Calculated properties

With RPBE on r²SCAN geometries, we obtain for vacancy-mediated Os diffusion in HfC in Fm-3m (on the Hf sublattice, in a pair with one Hf vacancy) (remark: the same calculation in r2SCAN missed its lab check; a lower path may be missing) an activation energy of diffusion at a fixed vacancy concentration of 3.75 eV.

With r²SCAN+rVV10, we obtain for one CH4 molecule in amorphous TiSi2O6 (at one cell's bottleneck, in a ring of 1 Ti, 7 Si and 8 O atoms, centred 1.74 Å from the nearest atom of the undisturbed glass, closest contact H to O 2.19 Å, at the transition state) (remark: a learned potential made the glass) a harmonic wavenumber of the guest with the glass held still (highest mode) of 3320 cm-1, a harmonic wavenumber of the guest with the glass held still (2nd highest mode) of 3230 cm-1, a harmonic wavenumber of the guest with the glass held still (3rd highest mode) of 3190 cm-1, a harmonic wavenumber of the guest with the glass held still (4th highest mode) of 3070 cm-1, a harmonic wavenumber of the guest with the glass held still (5th highest mode) of 1580 cm-1 and a harmonic wavenumber of the guest with the glass held still (6th highest mode) of 1580 cm-1.

Calculations on a Si atom (bonded to 2 O at 1.62 to 1.63 Å and 2 Ge at 2.36 Å; bonded to the added O; 0.4 Å into the Si0.75Ge0.25 from the Si0.75Ge0.25/SiO2 interface at the channel's lower face) at a Si dangling bond (backed by two Ge and one O) with added OH (charge 0; 0.4 Å into the amorphous SiO2 from the Si0.75Ge0.25/SiO2 interface at the channel's lower face) in a stack of HfO2/SiO2 on Si0.75Ge0.25(001) strained to Si with PBEsol ΔSCF on HSE06 geometries (remark: atoms' shifts narrowly missed their lab check; one small model of the interface; the alloy is an ordered stand-in; the frozen core made Si's shifts 12% too large in test molecules) yield a core-level Si 2p binding-energy shift (relative to the same atom without the defect) of 0.45 eV, an initial-state part of the Si 2p shift (relative to the same atom without the defect) of 0.30 eV and a final-state (screening) part of the Si 2p shift (relative to the same atom without the defect) of 0.15 eV.

With harmonic transition-state theory on optB88-vdW//rev-vdW-DF2, we obtain for the bond scission of adsorbed CH3CH2CHC that gives CH3CHCHC* and H* on rhodium (100) (remark: the same calculation in rev-vdW-DF2 missed its lab check on barriers) a log10 of the forward rate constant in s⁻¹ (200 °C) of 8.1, a log10 of the forward rate constant in s⁻¹ (300 °C) of 8.9, a log10 of the forward rate constant in s⁻¹ (400 °C) of 9.5 and a log10 of the backward rate constant in s⁻¹ (300 °C, per site at unit coverages) of 6.8.

With r²SCAN+rVV10, we obtain for the reaction Si-O + HBr → Si-Br + H-O of one molecule with one Si-O bond in organosilica glass (SiCOH) with Si:CH3 = 3:1 (model composition Si30C10O55H30) (at one 1.63 Å bond picked for a low product, with the attacked Si bonded to 3 O and 1 C, and the leaving O to 2 Si at an angle of 151° to the bond, with the molecule beside it, before it reacts) (remark: the glass is a bond-switching model) a Bader charge of the attacked Si of 3.14 e, a Bader charge of the leaving O of -1.64 e, a Bader charge of the molecule's Br of -0.20 e and a Bader charge of the transferred H of 0.21 e.

Calculations on the surface step WBr5* + H* → WBr4* + HBr* on Si-terminated tetragonal WSi2(112) with 7.2 H per nm² already adsorbed (surface cell area 1.24 nm²) with rev-vdW-DF2 (remark: this method missed its lab check on clean surfaces' barriers; the layer rearranges into a higher form than its reference, and a lower one may exist; the barrier may be too high, as the path starts above the reactants' lowest state) yield an activation barrier from the separately adsorbed reactants of 2.15 eV.

Calculations on SiF2 adsorbed on the clean m-ZrO2(-111) surface (non-dissociative adsorption, θ = 0.75 nm⁻²) with r²SCAN+rVV10 (remark: electrons probably enter the slab's conduction band, so it's sensitive to the cell and method; a bond of the surface opens) yield a net Bader charge on the adsorbate of 1.60 e and a vacuum level shift on adsorption of 0.37 eV.

With DD-r²SCAN, we obtain for the (V(In) + Al(Zn)) complex in ZnGaInO4 in P2/m (cation-ordered model, 6-fold O-coordinated In site, mean neighbour distance 2.19 Å, spin moment 1 μB at charge +1 and 2 μB at charge 0, higher-energy local minimum at charge +1) (remark: the same atoms are lower as another defect; may be a broken-symmetry spin state; one charge is never the lowest (negative U); the spin is unsure) a mass-weighted displacement ΔQ between the charge states (+1/0) of 3.50 amu^½ Å and a largest displacement of an atom between the charge states (+1/0) of 0.22 Å.

Calculations on gaseous PMe2(OiPr)⁺ (doublet, cation of: isopropoxydimethylphosphine) with ωB97X-D3(BJ) yield a Hirshfeld charge on the P atom of 0.49 e, a Hirshfeld charge on each methyl ligand of 0.17 e, a Hirshfeld charge on the isopropoxo ligand of 0.17 e, a Hirshfeld spin population on the P atom of 0.63, a Hirshfeld spin population on each methyl ligand of 0.09 and a Hirshfeld spin population on the isopropoxo ligand of 0.18.

Calculations on the transition state of the gas-phase protolysis Ni(dmap)2 + CH3OH → Ni(CH3O)(dmap) + Hdmap (singlet path; Hdmap: 1-dimethylamino-2-propanol, dmap: 1-dimethylamino-2-propoxide) with ωB97X-V (remark: spin-contaminated) yield a Ni-N distance (breaking bond) of 2.04 Å, a Ni-N Mayer bond order (breaking bond) of 0.76, a H-O distance (breaking bond) of 1.28 Å, a H-O Mayer bond order (breaking bond) of 0.39, a Ni-O distance (forming bond) of 2.16 Å and a Ni-O Mayer bond order (forming bond) of 0.30.

With LAK on r²SCAN geometries, we obtain for an O atom (bonded to 1 In, 1 Ga and 1 Zn at 1.84 to 2.04 Å) in a-In–Ga–Zn–O with cation ratio In:Ga:Zn = 2:3:1 (no defects, quench #7) (remark: such values missed their lab check; a learned potential made the glass) a quadrupole coupling C_Q of ¹⁷O of 4.18 MHz.

Calculations on a Cl atom (bonded to Ti of the surface) of reacted SiMe3Cl (split into C3H9Si (on O) and Cl (on Ti)) on clean rutile TiO2(110) surface (θ = 0.87 nm⁻²) with HSE06 ΔSCF on r²SCAN+rVV10 geometries (remark: not checked against measurements; other products may be lower) yield a core-level Cl 2p3/2 binding-energy shift (relative to Cl bonded to Si in gaseous SiMe3Cl) of -1.32 eV.

Calculations on CH2C(CH)NH2 adsorbed on Al/Cu-terminated θ-CuAl2(101) with r²SCAN+rVV10//rev-vdW-DF2 (remark: the same calculation in rev-vdW-DF2 missed its lab check; the surface itself rearranges) yield a formation energy (against CH4(g), NH3(g) and H2(g)) of 3.43 eV.

With LC-ωPBE-D3(BJ)/SMD//B3LYP-D4, we obtain for Ti–O bond cleavage in Ti(OH)3-OTi(OH)3 (a cluster model of TiO2) by HF2⁻ in aqueous solution (3 additional explicit water molecules, 1 M etchant, pathway in which the metal first binds the incoming group) (remark: this method missed its lab check; the change with temperature is unreliable; the metal has fewer neighbors than in many solids, so may react far more easily than its film; the metal may hold too few waters; ωB97M-V's barriers on metals are below measured ones; forms with a further bridge, which can be much lower, were left out) a log10 of the Eyring rate per bond in s⁻¹ (80 °C, 1 mol/L of etchant) of 8.2.

With ωB97M-V/SMD//B3LYP-D4, we obtain for Si–N bond cleavage by aqueous H2F3⁻ in the silicon nitride cluster model Si(NHSiH3)(OH)2-NHSiH3 (extra explicit waters: 3, etchant: 1 M, mechanism: associative) (remark: this method missed its lab check; the change with temperature is unreliable; ωB97M-V's Si-N barriers are far below those from measured etch rates) a Gibbs energy barrier at 80 °C (largest rise from the reactants or any minimum reached first) of 62.2 kJ/mol and a log10 of the Eyring rate per bond in s⁻¹ (80 °C, 1 mol/L of etchant) of 3.7.

With ωB97M-V//ωB97X-D3(BJ), we obtain for MoF5I + HI → MoF4I2 + HF (gas-phase protonolysis) (remark: this method missed its lab check on transition metals' reaction enthalpies) a reaction enthalpy at 298 K of 29.8 kJ/mol, a Gibbs energy of reaction at 100 °C and 1 bar of 33.5 kJ/mol, a Gibbs energy of reaction at 200 °C and 1 bar of 34.8 kJ/mol, a Gibbs energy of reaction at 300 °C and 1 bar of 36.2 kJ/mol and a Gibbs energy of reaction at 400 °C and 1 bar of 37.6 kJ/mol.